Simulation summary

LAK on r2SCAN geometries predicts that a Ga atom (bonded to 5 O; to 4 O without the defect; 3.68 Å from the defect) at an O vacancy with one H 3.6 Å away (charge -1; as H on metal; the missing O was bonded to 2 Ga and 1 Zn; the metals nearest to the vacant site are Ga at 1.5 Å, Ga at 1.6 Å, Zn at 2.1 Å, Ga at 3.2 Å and Ga at 3.2 Å) in amorphous Ga-Zn-O with Ga:Zn = 2:1 (remark: such values missed their lab check; a learned potential made the glass; metals trap two of the electrons; includes a lasting rearrangement of the glass) has a ⁷¹Ga QCC (C_Q) of 16.6 MHz.
r2SCAN predicts that a Ga atom (bonded to 4 O; to 5 O without the defect; 3.69 Å from the defect) at an O vacancy with one H 3.9 Å away (charge +1; as H on metal; the missing O was bonded to 3 Ga; the metals nearest to the vacant site are Ga at 1.8 Å, Ga at 2.1 Å, Ga at 2.4 Å, Ga at 2.9 Å and Ga at 3.2 Å) in amorphous Ga-Zn-O with Ga:Zn = 5:1 (remark: such values missed their lab check; a learned potential made the glass) has a ⁷¹Ga QCC (C_Q) of -20.6 MHz and an asymmetry parameter η of the electric field gradient tensor of 0.84.
LAK on r2SCAN geometries gives a Ga atom (bonded to 4 O; to 5 O without the defect; 2.33 Å from the defect) at an O vacancy holding one H (charge +1; as H on metal; the missing O was bonded to 1 In and 2 Ga; nearest metals Ga at 1.9 Å, In at 2.2 Å, Ga at 2.3 Å, Ga at 3.1 Å and Ga at 3.7 Å) in amorphous In-Ga-O with In:Ga = 1:2 (remark: such values missed their lab check; a learned potential made the glass) a ⁷¹Ga QCC (C_Q) of 28.9 MHz.
r2SCAN predicts that a Ga atom (bonded to 4 O at 1.83 to 1.89 Å) (the higher in coupling of 2 such) in amorphous In-Ga-Zn oxide (In:Ga:Zn = 1:4:1) (defect-free, quenched sample 3) (remark: such values missed their lab check; a learned potential made the glass) has a ⁷¹Ga QCC (C_Q) of -12.7 MHz and an asymmetry parameter η of the electric field gradient tensor of 0.89.
r2SCAN predicts that a Ga atom (bonded to 5 O at 1.82 to 1.96 Å) in amorphous In-Ga-O with In:Ga = 1:5 (pristine, quenched model 5) (remark: such values missed their lab check; a learned potential made the glass) has a ⁷¹Ga QCC (C_Q) of 17.1 MHz and an asymmetry parameter η of the electric field gradient tensor of 0.75.
LAK on r2SCAN geometries gives a Ga atom (bonded to 5 O; 3.94 Å from the defect) at an O vacancy holding two H (charge +2; as one H on metal and a hydroxyl; the missing O was bonded to 3 Ga; nearest metals Ga at 1.9 Å, Ga at 2.3 Å, Ga at 2.5 Å, Ga at 2.7 Å and Ga at 2.9 Å) in amorphous Ga2O3 (remark: such values missed their lab check; a learned potential made the glass) a ⁷¹Ga QCC (C_Q) of -7.4 MHz.
HSE06 on r2SCAN geometries gives a Ga atom (bonded to 4 O; 3.22 Å from the defect) at interstitial H (charge -1; as H on metal; nearest metals Zn at 1.6 Å, Zn at 2.0 Å, Zn at 3.2 Å, Ga at 3.2 Å and Zn at 3.5 Å) in amorphous Ga-Zn-O with Ga:Zn = 1:1 (remark: such values missed their lab check; a learned potential made the glass; usually not the lowest form at this charge; the sign means little, as η is near 1) a ⁷¹Ga QCC (C_Q) of 18.2 MHz.
r2SCAN predicts that a Ga atom (bonded to 4 O; 3.79 Å from the defect) at interstitial H (charge -1; as a hydroxyl; nearest metals Ga at 2.4 Å, In at 2.8 Å, In at 3.0 Å, In at 3.2 Å and Ga at 3.2 Å) in amorphous In-Ga-Zn oxide (In:Ga:Zn = 3:2:1) (remark: such values missed their lab check; a learned potential made the glass; it may ionize in a larger cell; metals trap two of the electrons, and in HSE06 such forms are almost never as stable as charge +1; includes a lasting rearrangement of the glass) has a ⁷¹Ga QCC (C_Q) of 17.9 MHz and an asymmetry parameter η of the electric field gradient tensor of 0.09.